compound; space group; functional; formation energy [eV per atom]
rhombohedral IrInS3; #148; r²SCAN+rVV10; -0.61